| Formula | Symmetry | Case | Functional | Remark | Result |
|---|---|---|---|---|---|
| SmPd3Se4 | Pm-3n | (211) surface | r2SCAN | on (211), nearest to Pd | r2SCAN dissociative adsorption energy of CH4 (adjacent fragments) 0.59 eV |
| ScZr4N4(100) surface | I4/m | - | r2SCAN | - | work function φ 2.74 eV |
| HfVAs | Pnma | - | r2SCAN | the magnetic order is undecided | max. atomic moment 0.55 Bohr magnetons; saturation magnetization 0.00 T; magnitude of the spin polarization at the Fermi level 0.00 %; magnetic energy difference ΔE = E_other − EFM (lowest-energy other order) -2 meV per magnetic atom |
| K8Li8Pb7TiF48 | P312 | - | PBE0 | - | net magnetic moment μ 0.00 Bohr magnetons per atom |
| BiInS2(100) surface | P2_1/m | - | r2SCAN | on (100), next to In and S | r2SCAN activation energy for H2 dissociation from the gas phase 0.882 eV; r2SCAN dissociative adsorption energy of H2 (adjacent fragments) 0.62 eV; ETS for H2 dissociation in r2SCAN 0.88 eV |
| ThMnAl(121) surface | Imma | - | r2SCAN | - | Ead (intact CH4, r2SCAN) -0.21 eV |
| OsAl3 | P4_2/mnm | - | r2SCAN+rVV10 | - | density ρ 6.43 g/cm3; energy relative to the most stable decomposition products 79 meV atom⁻¹; cohesive energy 5.37 eV/atom |
| titanium(IV) carbonate | P2_1/c | point defect H_i | r2SCAN+rVV10, against HSE06's band edges | - | energy separation between the deepest defect level and the nearest band edge 0.50 eV; donor depth below Ec 0.50 eV; E_f(H_i⁺, EF = E_VBM) -2.33 eV |